1. reaction Al(iPr-amd)(C2H5)2* → Al(C2H5)2* + iPr-amd* on Al/Cu-terminated θ-CuAl2(101), iPr-amd: N,N'-diisopropylacetamidinate: rev-vdW-DF2 d(Al–N) at the transition state for the bond being cleaved 2.86 angstrom, absolute value of the transition-state imaginary frequency, frozen slab 64 cm^-1, Bader charge on the adsorbate in the transition state (net) -0.51 e, zero-point energy correction to the forward activation energy -0.02 eV